Crystal  Space group  Method  Remark  Result
TaGaSrO5  C2/c, monoclinic  r²SCANh  -  static k value 22
V4MgCu3O14  P1, triclinic  r²SCAN+U, with HSE06's ε∞  -  maximum zone-center phonon frequency with LO-TO splitting 1028 1/cm; birefringence Δn at zero frequency 0.494
Hf2MoGe2  P4/mbm  r²SCAN, intrinsic part, bands filled at 300 K  -  intrinsic spin Hall conductivity calculated with r²SCAN -697 ħ/e S/cm; r²SCAN intrinsic SHC for a spin current polarized along its flow direction 81 ħ/e S/cm
Sc6Ga2N  Fm-3m  DFT-r2SCAN  the magnetic order is undecided  maximum local moment m_max 0.08 Bohr magnetons; saturation magnetization 0.08 T; absolute spin polarisation at the Fermi level 4 %; magnetic energy difference ΔE = E_other − E_FM (lowest-energy other order) 1 meV per magnetic atom
ScSbTe3  R3m, rhombohedral  r²SCAN+rVV10  -  average volume per atom 31 Å3/atom
BaSe3  P-421m  DD-RSH-CAM with spin-orbit coupling  -  theoretical bandgap difference (lowest direct − fundamental, DD-RSH-CAM) 0.08 eV
NiCa8  Fm-3m, cubic  DFT-r2SCAN  -  E_f 0.0 eV atom⁻¹
Fe7Si  Fm-3m  r²SCAN+DMFT at 600 K with a fixed double counting, paramagnetic, with an assumed rate for phonons  -  DMFT resistivity in the paramagnetic state at 600 K 52 μΩ-cm